At the r²SCAN+rVV10 level, cotunnite-type SnCl2 shows a gravimetric heat capacity at constant volume (298 K) of 0.381 J/(g K).
At the r2SCAN level, SrCaZnAsP [Cmc21] shows a gravimetric heat capacity at constant volume (298 K) of 0.393 J/(g K).
At the r2SCAN level, Nd2As4O9 [P-1] shows a gravimetric heat capacity at constant volume (298 K) of 0.400 J/(g K).
At the r2SCAN level, BaCoOS [Cmcm] shows a gravimetric heat capacity at constant volume (298 K) of 0.368 J/(g K).
According to r²SCAN+rVV10, CaHAsO4·2H2O [Cc] has a gravimetric heat capacity at constant volume (298 K) of 0.845 J/(g K).
At the r²SCAN+rVV10 level, PuF5 [I4/m] shows a gravimetric heat capacity at constant volume (298 K) of 0.376 J/(g K).
According to r2SCAN, La2O2(SO4) [C2/c] has a gravimetric heat capacity at constant volume (298 K) of 0.400 J/(g K).
At the r2SCAN level, Zr2FePdSb2 [I-42d] shows a gravimetric heat capacity at constant volume (298 K) of 0.239 J/(g K).
At the r2SCAN level, Na3Ca2BiO6 [Fddd] shows a gravimetric heat capacity at constant volume (298 K) of 0.552 J/(g K).
According to r²SCAN+rVV10, CaAl6(SO4)4(OH)12 [R-3m] has a gravimetric heat capacity at constant volume (298 K) of 0.874 J/(g K).
According to r2SCAN, Y2Ge2O7 [P43212] has a gravimetric heat capacity at constant volume (298 K) of 0.470 J/(g K).
According to r2SCAN, BaLa2ZnO5 [I4/mcm] has a gravimetric heat capacity at constant volume (298 K) of 0.348 J/(g K).
At the r2SCAN level, Ba2CuGaS4 [P21/m] shows a gravimetric heat capacity at constant volume (298 K) of 0.348 J/(g K).
According to r²SCAN+rVV10, In3AsP2 [Cc] has a gravimetric heat capacity at constant volume (298 K) of 0.285 J/(g K).
At the r2SCAN level, ordered Ge0.5Si0.5O2 [I-4] shows a gravimetric heat capacity at constant volume (298 K) of 0.581 J/(g K).
According to r²SCAN+U, Ni4Nb2O9 [Pbcn] has a gravimetric heat capacity at constant volume (298 K) of 0.508 J/(g K).
According to r²SCAN+rVV10, Ca4P2Te [Fd-3m] has a gravimetric heat capacity at constant volume (298 K) of 0.465 J/(g K).
At the r2SCAN level, Tb3CuSiS7 [P63] shows a gravimetric heat capacity at constant volume (298 K) of 0.336 J/(g K).
According to r²SCAN+rVV10, BaFe2Se3 [Pmc21] has a gravimetric heat capacity at constant volume (298 K) of 0.293 J/(g K).
According to r2SCAN, Zr2NiRuBi2 [I-42d] has a gravimetric heat capacity at constant volume (298 K) of 0.188 J/(g K).
At the r2SCAN level, Y3CuGeS7 [P63] shows a gravimetric heat capacity at constant volume (298 K) of 0.432 J/(g K).
According to r²SCAN+rVV10, BaBi2F12 [P-1] has a gravimetric heat capacity at constant volume (298 K) of 0.406 J/(g K).
At the r2SCAN level, YSc3(BO3)4 [P-1] shows a gravimetric heat capacity at constant volume (298 K) of 0.687 J/(g K).
According to r²SCAN+U, CuNiF6 [R-3] has a gravimetric heat capacity at constant volume (298 K) of 0.691 J/(g K).